{"compound": "amorphous HfO2 with 6.7 OH per nm²", "system": "reacted SiMe2Cl2 (split into C2H6ClSi (on O) and Cl (on Hf)), coverage 0.84 per nm²", "method": "r2SCAN on r2SCAN+rVV10 geometries", "remark": "one small patch, and a learned potential made the glass; other products may be lower", "shift of the vacuum level by the adsorbate (relative to the adsorbate-free surface) [eV]": 0.46}
{"compound": "Q³ α-cristobalite SiO2(101) surface (4.9 SiOH nm⁻²)", "system": "band of the bend of CH bonded to two C and Hf (the 2nd highest in wavenumber of 6 such; 2 modes per cell) at the reacting site before the step O-Hf(C5H5)2Cl* + H2O → O-Hf(C5H5)2(OH)* + HCl (earlier: HfCp2Cl2 binds at O-H and loses Cl as HCl), 1.6 nm² cell", "method": "PBEsol", "remark": "not checked against measurements", "infrared intensity (per cell, field normal to the surface) [km/mol]": 0.1}
{"compound": "GaAs(110) clean surface", "system": "reaction NH3(g) → NH2* + H* (dissociative adsorption; NH2 goes to the Ga atom and H to the As atom) at two bonded surface atoms (bare Ga and bare As), 1.35 nm² cell", "method": "transition-state theory on rev-vdW-DF2//r2SCAN+rVV10", "remark": "r2SCAN+rVV10 missed its lab check on barriers", "log10 of the rate of crossing the barrier in s⁻¹ (from the gas at 1 Torr, per free site, 400 °C)": -4.1, "log10 of the rate of crossing the barrier in s⁻¹ (from the gas at 1 Torr, per free site, 550 °C)": -2.9, "log10 of the rate of crossing the barrier in s⁻¹ (from the gas at 1 Torr, per free site, 700 °C)": -2.0, "log10 of the rate constant of crossing the barrier in s⁻¹ (from the adsorbed state, 400 °C)": -1.2, "log10 of the rate constant of crossing the barrier in s⁻¹ (from the adsorbed state, 550 °C)": 1.4, "log10 of the rate constant of crossing the barrier in s⁻¹ (from the adsorbed state, 700 °C)": 3.2}
{"compound": "zb-ZnS(110) with 1 ML H2S (one per top Zn), a third of the H2S dissociated to SH + H", "system": "etch step *Zn + *SH + HF(g) + H2O(g) → *Zn-F + H2O(g) + H2S(g) (HF turning SH into H2S, with H2O as the proton's relay), 1.22 nm² cell", "method": "transition-state theory on rev-vdW-DF2//r2SCAN+rVV10", "remark": "not checked against measurements; a lower path may exist; the products lie above the transition state; the reference surface relaxed to a lower form", "log10 of the rate constant of crossing the barrier in s⁻¹ (from the adsorbed state, 25 °C)": -4.1, "log10 of the rate constant of crossing the barrier in s⁻¹ (from the adsorbed state, 250 °C)": 2.7, "log10 of the rate constant of crossing the barrier in s⁻¹ (from the adsorbed state, 600 °C)": 6.3}
{"compound": "near-interfacial arsenic vacancy in the HfO2/GaAs(110) system", "system": "7.1 Å into the GaAs from interface 1, the upper (110) face of GaAs against HfO2, at a site bonded to 4 Ga", "method": "TASK", "remark": "one site in one model; the same calculation in HSE06 missed its lab check", "effective correlation energy U (charge +2) [eV]": -0.62, "effective correlation energy U (charge +1) [eV]": 1.32, "effective correlation energy U (charge 0) [eV]": -0.05}
{"compound": "bare cubic TaN(100), distorted", "system": "C atom (bonded to H and 2 C; one of 2 alike) of intact adsorbed CoCp2, coverage 0.65 per nm²", "method": "r2SCAN on r2SCAN+rVV10 geometries", "remark": "the thin slab distorts; the surface is metastable, as it has a lower form; partly dissociated, with a bond stretched by over 18%", "Bader charge of C (ground state) [e]": -0.07, "Bader charge of C (with the core hole, counting its charge) [e]": -1.28, "adsorbate's gain of Bader electrons with the core hole (which overstates the charge transfer)": 0.74}
{"compound": "amorphous InGaZnO4 with 6.9 OH per nm²", "system": "C atom (in C6H17HfN2O; bonded to 3 H and N; C-N 1.45 Å) of the adsorbed product of the step O-Hf(NEtMe)3* + H2O → O-Hf(NEtMe)2(OH)* + HNEtMe (earlier: Hf(NEtMe)4 binds at O-H and loses NEtMe as HNEtMe), coverage 0.86 per nm²", "method": "r2SCAN ΔSCF on r2SCAN+rVV10 geometries", "remark": "not checked against measurements; one small patch, and a learned potential made the glass; the surface is metastable, as it has a lower form; the product may have lower forms", "core-level C 1s binding-energy shift (relative to C bonded to 3 H and N in gaseous Hf(NEtMe)4, a mean over 4 such atoms) [eV]": -0.99, "initial-state part of the C 1s shift (relative to C bonded to 3 H and N in gaseous Hf(NEtMe)4, a mean over 4 such atoms) [eV]": -0.39, "final-state (screening) part of the C 1s shift (relative to C bonded to 3 H and N in gaseous Hf(NEtMe)4, a mean over 4 such atoms) [eV]": -0.60}
{"compound": "saddle point for the gas-phase InHCl2 + H2 → InH2Cl + HCl protonolysis reaction", "system": "singlet path", "method": "ωB97X-D3(BJ)", "magnitude of the imaginary frequency [cm-1]": 1138, "In-H distance (additional bond between the two reactants) [Å]": 2.09, "In-H Mayer bond order (additional bond between the two reactants)": 0.14, "total Hirshfeld charge on the first reactant's atoms [e]": 0.01}
{"compound": "otherwise clean Si(001)-2×1", "system": "reaction SiH2Cl* → SiHCl* + H* (decomposition of an adsorbed fragment; the group's H moves to a surface Si atom that is three or more bonds from its site, and its Si atom bonds to a surface Si atom that is two bonds from its site) at the two atoms of one dimer (Si-SiH2Cl and Ge-Cl), 2.36 nm² cell", "method": "RPBE//r2SCAN+rVV10", "remark": "not checked against measurements; a bare dimer is flat rather than buckled in some state; the reference surface relaxed to a lower form", "reaction energy (to the product, at the best site found) [eV]": -0.77}
{"compound": "bare W(110) surface", "system": "S atom (bonded to H and C, and to 2 W of the surface) of intact adsorbed BuSH, coverage 0.88 per nm²", "method": "r2SCAN+rVV10", "remark": "at best metastable, as a reacted form is lower", "bond length S-H [Å]": 1.36, "bond length S-C [Å]": 1.85, "shortest bond length S-W (to the surface) [Å]": 2.42, "longest bond length S-W (to the surface) [Å]": 2.44, "height above the adsorbate-free surface's top heavy atom [Å]": 2.0}
{"compound": "rhombohedral LaAlO3", "system": "Mg dopant on an Al site paired with a H interstitial defect, in its lowest form at each charge", "method": "DD-r2SCAN", "remark": "rough, as the host's stress is far from linear; not checked against measurements", "pressure coefficient of the transition level's height above the valence band (+1/0) [meV/GPa]": -7, "pressure coefficient of the transition level's depth below the conduction band (+1/0) [meV/GPa]": -1}
{"compound": "hexagonal GaN", "system": "Mn dopant on a Ga site paired with a Sn dopant on a Ga site, charge +1, spin 2, about C1 symmetry, nucleus: Ga with 4 N at 1.94 to 1.95 Å, 3.11 Å from the atom with the most spin", "method": "DD-PBE0 on HSE06 geometries", "quadrupole coupling eQVzz/h of ⁶⁹Ga [MHz]": -3.29, "net spin on the atom (in its Voronoi cell) [electrons]": 0.011}